DFT results

According to r2SCAN meta-GGA, an H atom (neighbours Ga at 1.68 Å (which has 3 O), In at 1.92 Å (4 O); nearest O at 2.67 and 2.71 Å) at an O vacancy holding one H (charge 0; as H on metal; the missing O was bonded to 3 In and 1 Ga; nearest metals In at 1.9 Å, Zn at 2.1 Å, In at 2.3 Å, Ga at 3.0 Å and Ga at 3.5 Å) in InGaZnO4 (amorphous, low density, 5.53 g/cm³) (remark: a learned potential made the glass; this form is never the stable one in HSE06) has a spin-up minus spin-down s-electron count in the atomic PAW sphere of 0.002 electrons.